Computed values

When the hexagonal GaN(0001)A/cubic ZrO₂(111) heterointerface, lattice match 2 is calculated with r²SCAN+rVV10 with HSE06 band edges, the valence band offset (film relative to the substrate) is 1.63 eV and the conduction band offset (film relative to the substrate) is -0.170 eV. When the interface of GaN with ZrO2 is measured, the valence band offset is 1 eV (GaN's edge is the higher, film, ZrO2 by atomic layer deposition, XPS) and the conduction band offset is 1.2 eV (ZrO2's edge is the higher, film, ZrO2 by atomic layer deposition, XPS).
We ran r²SCAN+rVV10 with HSE06 band edges on F-43m TiCoSb(110) on F-43m YPtSb(110) and found that its valence band offset (film relative to the substrate) is -0.781 eV and its conduction band offset (film relative to the substrate) is -0.0231 eV.
We ran r²SCAN+rVV10 with HSE06 band edges on P21/m HfS3(001) on R-3c Ga2O3(01-12) and found that its valence band offset (film relative to the substrate) is 0.838 eV and its conduction band offset (film relative to the substrate) is -1.86 eV.
When the BaF₂(110)/Sr₃P₂O₈(011̄2) heterointerface is calculated with r²SCAN+rVV10 with HSE06 band edges, the valence band offset (film relative to the substrate) is -2.13 eV and the conduction band offset (film relative to the substrate) is -0.826 eV.
When the BaNiF₆(101̄0)/Bi₁₂GeO₂₀(100) heterointerface is calculated with r²SCAN+rVV10 with HSE06 band edges, the valence band offset (film relative to the substrate) is -2.24 eV and the conduction band offset (film relative to the substrate) is -1.63 eV.
We ran r²SCAN+rVV10 with HSE06 band edges on the trigonal GeO₂(101̄0)/YScO₃(110) heterointerface and found that its valence band offset (film relative to the substrate) is -0.879 eV and its conduction band offset (film relative to the substrate) is -1.75 eV.
When the SrS(100)/TmNiSb(110) heterointerface is calculated with r²SCAN+rVV10 with HSE06 band edges (remark: 4f levels left out), the valence band offset (film relative to the substrate) is -2.35 eV and the conduction band offset (film relative to the substrate) is 0.684 eV.
When I41/amd TiO2(112) on I-42d CaGeN2(001) is calculated with r²SCAN+rVV10 with HSE06 band edges, the valence band offset (film relative to the substrate) is -2.30 eV and the conduction band offset (film relative to the substrate) is -2.72 eV.